Al-terminated θ-CuAl2(110) / 4 atomic planes of bcc Ta(110) / Al-terminated θ-CuAl2(110) junction, bottom-to-top order, 4:10:4 commensurate interface supercell (surface cells per layer), max. strain 1.8%, layer-to-layer twist of close-packed rows 3°, then 3° by r²SCAN (remark: an idealized interface; a layer is distorted or partly rebuilt; a lower structure may exist) → interlayer spacing (between the lower CuAl2 and the Ta) 1.86 Å, shortest Al-Ta distance (between the lower CuAl2 and the Ta) 2.59 Å, shortest Cu-Ta distance (between the lower CuAl2 and the Ta) 2.79 Å
gaseous MnO(OH)⁻, sextet, anion of: hydroxooxomanganese by ωB97X-D3(BJ) → harmonic wavenumber (mode 1 of 6 in ascending order) 114 cm-1, harmonic wavenumber (mode 2 of 6 in ascending order) 119 cm-1, harmonic wavenumber (mode 3 of 6 in ascending order) 498 cm-1, harmonic wavenumber (mode 4 of 6 in ascending order) 531 cm-1, harmonic wavenumber (mode 5 of 6 in ascending order) 805 cm-1, harmonic wavenumber (mode 6 of 6 in ascending order) 3915 cm-1
gaseous Ge(SiH3)3, name: tris(silyl)germanium by ωB97X-D3(BJ) → Hirshfeld charge on the Ge atom 0.01 e, Hirshfeld charge on each silyl ligand 0.00 e, Hirshfeld spin population on the Ge atom 0.70, Hirshfeld spin population on each silyl ligand 0.10
diamond cubic Si in Fd-3m, Ge on Si's site next to a vacancy of Si, charge -1, spin 3/2, about C3v symmetry, nucleus: Si with 4 Si at 2.36 to 2.37 Å, 3.94 Å from the atom with the most spin, mean of 3 alike by r²SCAN on HSE06 geometries (remark: the ground state is unsure) → net spin on the atom (in its Voronoi cell) 0.034 electrons
amorphous In-Ga-Zn oxide (In:Ga:Zn = 3:1:2), O atom (neighbours Ga at 1.85 Å (which has 4 O), In at 2.03 Å (5 O), In at 2.08 Å (5 O); 3.81 Å from the defect) at interstitial H (charge -1; as H on metal; nearest metals Zn at 1.7 Å, In at 1.9 Å, Ga at 2.4 Å, Zn at 3.2 Å and In at 3.3 Å) by r²SCAN (remark: not checked against measurements; a learned potential made the glass; usually not the lowest form at this charge; without the cell's charged background, about 0.2 eV higher per unit of positive charge; with the core hole its sign may differ) → initial-state O 1s binding-energy shift (relative to its element's mean in the defect-free film) 0.09 eV, initial-state O 1s binding-energy shift (relative to the same atom without the defect) -0.34 eV
a-Ga-Zn-O (cation ratio Ga:Zn = 1:5), hydroxyl's O at interstitial H (charge +1) by HSE06 ΔSCF on r²SCAN geometries (remark: a learned potential made the glass; some sites include a lasting rearrangement of the glass) → scatter (1σ) of the core-level O 1s binding-energy shift (over 8 sites) 0.33 eV
amorphous In-Ga oxide (In:Ga = 1:2), Ga atom (neighbours O at 1.83, 1.93, 1.93 and 2.34 Å; H at 1.53 Å; nearest metal Ga at 3.00 Å; 1.53 Å from the defect) at an O vacancy holding one H (charge -1; as H on metal; the missing O was bonded to 1 In and 3 Ga; nearest metals In at 2.0 Å, Ga at 2.1 Å, Ga at 2.2 Å, Ga at 2.4 Å and Ga at 3.2 Å) by LAK on r²SCAN geometries (remark: such values missed their lab check; a learned potential made the glass; metals trap two of the electrons, and in HSE06 such forms are almost never as stable as charge +1) → quadrupole coupling C_Q of ⁷¹Ga -36.1 MHz, field-gradient asymmetry η 0.25
zinc blende GeSi in F-43m, cubic, iridium on the germanium site (Ir_Ge), dopant-favourable growth limit, (Δμ_Ir, Δμ_Ge) = (-1.78, 0) eV with respect to the elements by r²SCAN with HSE06 band edges (remark: not checked against measurements) → formation energy with Fermi level at valence band top (charge +1) 1.69 eV, formation energy with Fermi level at valence band top (charge 0) 2.04 eV, formation energy with Fermi level at valence band top (charge -2) 4.11 eV, formation energy with Fermi level at valence band top (charge -3) 5.79 eV, formation energy with Fermi level in mid gap 2.04 eV
SiO2 on the basal planes of 4H-SiC, model's 5 C atoms bonded to three Si and one H in the 4H-SiC in a stack by PBEsol on HSE06 geometries (remark: atoms' shifts narrowly missed their lab check; one small model of the interface) → mean initial-state C 1s binding-energy shift (relative to the mean line inside the 4H-SiC) -0.07 eV, lowest initial-state C 1s binding-energy shift (relative to the mean line inside the 4H-SiC) -0.29 eV, highest initial-state C 1s binding-energy shift (relative to the mean line inside the 4H-SiC) 0.54 eV
one I atom filling a single Al vacancy 4.4 Å beneath the Al/Ir-terminated (110) facet of IrAl by rev-vdW-DF2 (remark: this method missed its lab check on pure metals) → substitution energy (I taken from gaseous HI minus ½ H2, Al returned to solid Al) 7.11 eV
Ru(0001) surface with a 1/4 ML p(2×2) oxygen adlayer in hcp hollow sites, N atom (bonded to 2 C and Mo; N-C 1.46 Å, N-Mo 1.96 Å) of intact adsorbed Mo(NMe2)4, adsorption density 0.99 nm⁻² by r²SCAN+rVV10 (remark: partly dissociated, with a bond stretched by over 18%) → height above the adsorbate-free surface's top heavy atom 2.4 Å
a-In–Ga–Zn–O with cation ratio In:Ga:Zn = 4:1:1, In atom (bonded to 6 O at 2.08 to 2.44 Å), non-defective cell, melt-quench realization 4 by r²SCAN with semicore states (remark: such values missed their lab check, which had only other elements; a learned potential made the glass; the sign means little, as η is near 1) → quadrupole coupling C_Q of ¹¹⁵In 212 MHz
MoH2(cyclo[C(CHCH3)CHCHCHCH])(EtCp) adsorbed on Mo(110) by rev-vdW-DF2 (remark: this method missed its lab check) → formation energy (against Mo(s), CH4(g) and H2(g)) 9.15 eV
IGZO (InGaZnO4) in P2/m, monoclinic, fluorine interstitial (F_i), cation-ordered cell, minimum-energy defect configuration for every charge state by HSE06 (remark: the same atoms are lower as another defect; not checked against measurements) → transition level above valence band (+1/0) 0.45 eV, pressure coefficient of the transition level's height above the valence band (+1/0) -17 meV/GPa, pressure coefficient of the transition level's depth below the conduction band (+1/0) 40 meV/GPa
CH3NH* → CH3* + NH* on Al-terminated γ-TiAl(110) by harmonic transition-state theory on rev-vdW-DF2 (remark: this method missed its lab check on barriers) → log10 of the forward rate constant in s⁻¹ (200 °C) -3.5, log10 of the forward rate constant in s⁻¹ (300 °C) -0.5, log10 of the forward rate constant in s⁻¹ (400 °C) 1.7, log10 of the backward rate constant in s⁻¹ (300 °C, per site at unit coverages) -6.7
a-In–Ga–Zn–O with cation ratio In:Ga:Zn = 2:2:1, O atom (bonded to 2 In and 1 Ga at 1.83 to 2.24 Å), non-defective cell, melt-quench realization 2 by r²SCAN (remark: such values missed their lab check; a learned potential made the glass; the sign means little, as η is near 1) → quadrupole coupling C_Q of ¹⁷O 3.70 MHz, field-gradient asymmetry η 0.91
SiH2I adsorbed on the (110) facet of Mo5Si3 with Si as the terminating layer by r²SCAN+rVV10//rev-vdW-DF2 (remark: the same calculation in rev-vdW-DF2 missed its lab check) → formation energy (against SiH4(g), HI(g) and H2(g)) -2.40 eV
pristine RuAl(110), surface Ru atom (bonded to H, 6 Al and 4 Ru; level with the adsorbate-free surface's top heavy atom) beside reacted SiH2 (split into SiH (on Ru) and H (on Ru)), adsorption density 1.00 nm⁻² by PBEsol ΔSCF on r²SCAN+rVV10 geometries (remark: its lab check passed, but had no case like this; its calibration, in a metal, may not carry over; other products may be lower) → core-level Ru 3d5/2 binding energy (from the Fermi level, calibrated to one measured line) 278.61 eV
oxygen vacancy in amorphous In–Ga–Zn–O (In:Ga:Zn = 2:3:1), averaged over sites by HISS (remark: a learned potential made the glass; leaves out levels buried in the valence band, so may be too shallow; some of its traps are shallow in r2SCAN, and may ionise in a larger cell) → filled Kohn-Sham defect level relative to the conduction band minimum (charge 0) -2.08 eV
the gas-phase dissociative electron attachment e⁻ + IrCl(PF3) → Ir(PF3)⁻ + Cl by B2GP-PLYP-D3(BJ)//ωB97X-D3(BJ) (remark: not checked against measurements; includes a large, rough spin-orbit shift; a ground state's spin is unsure) → thermochemical threshold energy at 0 K 1.78 eV
reaction ZrCp2* → Zr(cyclo[CCHCHCHCH])(Cp)* + H* on Si-terminated ZrSi2(021) (axes c < a < b) by rev-vdW-DF2 (remark: this method missed its lab check) → activation barrier from the adsorbed reactant 0.47 eV
amorphous Al2O3 surface with OH at an areal density of 7.2 nm⁻², Si atom (bonded to O and 3 C) of intact adsorbed SiMe3(OH), adsorption density 0.90 nm⁻² by r²SCAN ΔSCF on r²SCAN+rVV10 geometries (remark: not checked against measurements; one small patch, and a learned potential made the glass; the surface is metastable, as it has a lower form) → core-level Si 2p3/2 binding-energy shift (relative to Si bonded to O and 3 C in gaseous SiMe3(OH)) 0.62 eV, initial-state part of the Si 2p3/2 shift (relative to Si bonded to O and 3 C in gaseous SiMe3(OH)) 1.45 eV, final-state (screening) part of the Si 2p3/2 shift (relative to Si bonded to O and 3 C in gaseous SiMe3(OH)) -0.83 eV
one Bi atom on free-standing monolayer 1H-MoS2 with one Mo vacancy by rev-vdW-DF2 on r²SCAN+rVV10 geometries (remark: not checked against measurements; a trap on the path costs more to leave; assumes that the spin changes freely; leaving the opening costs more) → barrier to pass through the sheet from where it lands 1.05 eV
TiF(OH)3 → TiF(OH)2 + OH (gas phase) by PBE0-D3(BJ)//ωB97X-D3(BJ) (remark: not checked against measurements) → bond dissociation energy at 0 K 4.41 eV